First-principles data

[LAK + Boltzmann transport with a constant relaxation time] orthorhombic NiNbSi (Pnma), r²SCAN geometry, b < a < c setting (remark: the same calculation in r2SCAN missed its lab check on Hall coefficients for a constant mean free path; a component's sign depends on the scattering that is assumed): ordinary Hall effect (OHE) coefficient in a weak a-axis magnetic field at 295 K (negative for electrons) = -6.28 ×10⁻¹⁰ m³/C, ordinary RH at 295 K (H ∥ b, low-field limit, negative if electron-like) = -2.94 ×10⁻¹⁰ m³/C, RH (ordinary, B → 0, B ∥ c, T = 295 K, negative if electron-like) = -5.59 ×10⁻¹⁰ m³/C, ordinary Hall coefficient R0 in the weak-field limit at 295 K, averaged over directions (negative for electron-like carriers) = -4.94 ×10⁻¹⁰ m³/C
[r2SCAN with spin–orbit coupling + Boltzmann transport with a constant relaxation time] RbAu3Ga2 (Pnma), r2SCAN structure, axes b < c < a (remark: the same calculation in r2SCAN missed its lab check on Hall coefficients for a constant mean free path; so anisotropic that a polycrystal's value can lie far from the mean): ordinary Hall effect (OHE) coefficient in a weak a-axis magnetic field at 295 K (negative for electrons) = -1.63 ×10⁻¹⁰ m³/C, ordinary RH at 295 K (H ∥ b, low-field limit, negative if electron-like) = 25.4 ×10⁻¹⁰ m³/C, RH (ordinary, B → 0, B ∥ c, T = 295 K, negative if electron-like) = 5.15 ×10⁻¹⁰ m³/C, ordinary Hall coefficient R0 in the weak-field limit at 295 K, averaged over directions (negative for electron-like carriers) = 9.65 ×10⁻¹⁰ m³/C
[HSE06 + Boltzmann transport with a constant relaxation time] hexagonal Ga4YLi (P-6m2), r2SCAN-relaxed structure (remark: the same calculation in r2SCAN missed its lab check on Hall coefficients for a constant mean free path; the mean Hall coefficient's sign depends on the scattering that is assumed): ordinary Hall effect (OHE) coefficient in a weak a-axis magnetic field at 295 K (negative for electrons) = 9.50 ×10⁻¹⁰ m³/C, RH (ordinary, B → 0, B ∥ c, T = 295 K, negative if electron-like) = 81.1 ×10⁻¹⁰ m³/C, ordinary Hall coefficient R0 in the weak-field limit at 295 K, averaged over directions (negative for electron-like carriers) = 33.4 ×10⁻¹⁰ m³/C
[r2SCAN + Boltzmann transport with a constant relaxation time] monoclinic AlAu (P21/m), r²SCAN geometry, b < a < c setting (remark: this method missed its lab check on Hall coefficients for a constant mean free path; a component's sign depends on the scattering that is assumed; so anisotropic that a polycrystal's value can lie far from the mean): ordinary Hall coefficient R0 in the weak-field limit at 295 K, averaged over directions (negative for electron-like carriers) = 0.039 ×10⁻¹⁰ m³/C
[PBEsol + Boltzmann transport with a constant relaxation time] tetragonal Ga3Co (P42/mnm), r2SCAN-relaxed structure (remark: the same calculation in r2SCAN missed its lab check on Hall coefficients for a constant mean free path; the mean Hall coefficient's sign depends on the scattering that is assumed): ordinary Hall effect (OHE) coefficient in a weak a-axis magnetic field at 295 K (negative for electrons) = 1.34 ×10⁻¹⁰ m³/C, RH (ordinary, B → 0, B ∥ c, T = 295 K, negative if electron-like) = -13.5 ×10⁻¹⁰ m³/C, ordinary Hall coefficient R0 in the weak-field limit at 295 K, averaged over directions (negative for electron-like carriers) = -3.60 ×10⁻¹⁰ m³/C
[r2SCAN + Boltzmann transport with a constant relaxation time] orthorhombic AlPt2 (Pmma), crystal structure from r²SCAN, cell edges b, c, a in order of increasing length (remark: this method missed its lab check on Hall coefficients for a constant mean free path; the mean Hall coefficient's sign depends on the scattering that is assumed): ordinary Hall effect (OHE) coefficient in a weak a-axis magnetic field at 295 K (negative for electrons) = -14.3 ×10⁻¹⁰ m³/C, ordinary RH at 295 K (H ∥ b, low-field limit, negative if electron-like) = -12.1 ×10⁻¹⁰ m³/C, RH (ordinary, B → 0, B ∥ c, T = 295 K, negative if electron-like) = 2.77 ×10⁻¹⁰ m³/C, ordinary Hall coefficient R0 in the weak-field limit at 295 K, averaged over directions (negative for electron-like carriers) = -7.86 ×10⁻¹⁰ m³/C
[HSE06 + Boltzmann transport with a constant mean free path] D024 HfPt3 (P63/mmc), r2SCAN structure (remark: the same calculation in r2SCAN missed its lab check; a component's sign depends on the scattering that is assumed): ordinary Hall effect (OHE) coefficient in a weak a-axis magnetic field at 295 K (negative for electrons) = -15.1 ×10⁻¹⁰ m³/C, RH (ordinary, B → 0, B ∥ c, T = 295 K, negative if electron-like) = 53.2 ×10⁻¹⁰ m³/C, ordinary Hall coefficient R0 in the weak-field limit at 295 K, averaged over directions (negative for electron-like carriers) = 7.67 ×10⁻¹⁰ m³/C
[LAK + Boltzmann transport with a constant mean free path] TiP-type ZrAs, r2SCAN-relaxed structure (remark: the same calculation in r2SCAN missed its lab check): ordinary Hall effect (OHE) coefficient in a weak a-axis magnetic field at 295 K (negative for electrons) = -11.6 ×10⁻¹⁰ m³/C, RH (ordinary, B → 0, B ∥ c, T = 295 K, negative if electron-like) = -6.14 ×10⁻¹⁰ m³/C, ordinary Hall coefficient R0 in the weak-field limit at 295 K, averaged over directions (negative for electron-like carriers) = -9.79 ×10⁻¹⁰ m³/C
[HSE06 + Boltzmann transport with a constant relaxation time] tetragonal Rh2YB2C (I4/mmm), r2SCAN-relaxed structure (remark: the same calculation in r2SCAN missed its lab check on Hall coefficients for a constant mean free path): ordinary Hall effect (OHE) coefficient in a weak a-axis magnetic field at 295 K (negative for electrons) = 1.40 ×10⁻¹⁰ m³/C, RH (ordinary, B → 0, B ∥ c, T = 295 K, negative if electron-like) = 1.33 ×10⁻¹⁰ m³/C, ordinary Hall coefficient R0 in the weak-field limit at 295 K, averaged over directions (negative for electron-like carriers) = 1.38 ×10⁻¹⁰ m³/C
[HSE06 + Boltzmann transport with a constant relaxation time] YRh3Si2 (Imma), r2SCAN structure, axes c < a < b (remark: the same calculation in r2SCAN missed its lab check on Hall coefficients for a constant mean free path; a component's sign depends on the scattering that is assumed; so anisotropic that a polycrystal's value can lie far from the mean): ordinary Hall effect (OHE) coefficient in a weak a-axis magnetic field at 295 K (negative for electrons) = 17.3 ×10⁻¹⁰ m³/C, ordinary RH at 295 K (H ∥ b, low-field limit, negative if electron-like) = 39.1 ×10⁻¹⁰ m³/C, RH (ordinary, B → 0, B ∥ c, T = 295 K, negative if electron-like) = 46.3 ×10⁻¹⁰ m³/C, ordinary Hall coefficient R0 in the weak-field limit at 295 K, averaged over directions (negative for electron-like carriers) = 34.3 ×10⁻¹⁰ m³/C
[HSE06 + Boltzmann transport with a constant relaxation time] LaIr3 (R-3m), r2SCAN structure (remark: the same calculation in r2SCAN missed its lab check on Hall coefficients for a constant mean free path): ordinary Hall effect (OHE) coefficient in a weak a-axis magnetic field at 295 K (negative for electrons) = 3.79 ×10⁻¹⁰ m³/C, RH (ordinary, B → 0, B ∥ c, T = 295 K, negative if electron-like) = 2.58 ×10⁻¹⁰ m³/C, ordinary Hall coefficient R0 in the weak-field limit at 295 K, averaged over directions (negative for electron-like carriers) = 3.38 ×10⁻¹⁰ m³/C
[HSE06 + Boltzmann transport with a constant mean free path] orthorhombic Zn5Rh8B4 (Cmmm), structure optimized with r2SCAN, axes chosen so that b > a > c (remark: the same calculation in r2SCAN missed its lab check; so anisotropic that a polycrystal's value can lie far from the mean): ordinary Hall effect (OHE) coefficient in a weak a-axis magnetic field at 295 K (negative for electrons) = 3.11 ×10⁻¹⁰ m³/C, ordinary RH at 295 K (H ∥ b, low-field limit, negative if electron-like) = 2.72 ×10⁻¹⁰ m³/C, RH (ordinary, B → 0, B ∥ c, T = 295 K, negative if electron-like) = -1.22 ×10⁻¹⁰ m³/C, ordinary Hall coefficient R0 in the weak-field limit at 295 K, averaged over directions (negative for electron-like carriers) = 1.54 ×10⁻¹⁰ m³/C
[r2SCAN + Boltzmann transport with a constant relaxation time] tetragonal Pd2BaSb2 (I4/mmm), r2SCAN-relaxed structure (remark: this method missed its lab check on Hall coefficients for a constant mean free path; without dispersion, so weakly bound layers or chains may lie too far apart): ordinary Hall effect (OHE) coefficient in a weak a-axis magnetic field at 295 K (negative for electrons) = 2.59 ×10⁻¹⁰ m³/C, RH (ordinary, B → 0, B ∥ c, T = 295 K, negative if electron-like) = -0.835 ×10⁻¹⁰ m³/C, ordinary Hall coefficient R0 in the weak-field limit at 295 K, averaged over directions (negative for electron-like carriers) = 1.45 ×10⁻¹⁰ m³/C
[PBEsol + Boltzmann transport with a constant relaxation time] tetragonal Ir5Mg2B2As (P4/mbm), r2SCAN-relaxed structure (remark: the same calculation in r2SCAN missed its lab check on Hall coefficients for a constant mean free path; may not be converged; so anisotropic that a polycrystal's value can lie far from the mean): ordinary Hall effect (OHE) coefficient in a weak a-axis magnetic field at 295 K (negative for electrons) = 0.918 ×10⁻¹⁰ m³/C, RH (ordinary, B → 0, B ∥ c, T = 295 K, negative if electron-like) = -4.88 ×10⁻¹⁰ m³/C, ordinary Hall coefficient R0 in the weak-field limit at 295 K, averaged over directions (negative for electron-like carriers) = -1.01 ×10⁻¹⁰ m³/C
[r2SCAN + Boltzmann transport with a constant relaxation time] Au2Pb (Fd-3m), r2SCAN structure (remark: this method missed its lab check on Hall coefficients for a constant mean free path): ordinary RH (295 K, B → 0) = -27.8 ×10⁻¹⁰ m³/C
[LAK + Boltzmann transport with a constant relaxation time] orthorhombic Al4NiLu (Cmcm), crystal structure from r2SCAN, cell edges a, c, b in order of increasing length (remark: the same calculation in r2SCAN missed its lab check on Hall coefficients for a constant mean free path; so anisotropic that a polycrystal's value can lie far from the mean): ordinary Hall effect (OHE) coefficient in a weak a-axis magnetic field at 295 K (negative for electrons) = 1.41 ×10⁻¹⁰ m³/C, ordinary RH at 295 K (H ∥ b, low-field limit, negative if electron-like) = 1.16 ×10⁻¹⁰ m³/C, RH (ordinary, B → 0, B ∥ c, T = 295 K, negative if electron-like) = 0.685 ×10⁻¹⁰ m³/C, ordinary Hall coefficient R0 in the weak-field limit at 295 K, averaged over directions (negative for electron-like carriers) = 1.08 ×10⁻¹⁰ m³/C